Computed values

HSE06 predicts that a (11-20)-oriented film of ZnKP (about 8 Å thick, with Rb for the outermost K) has a calculated band gap of 2.0 eV.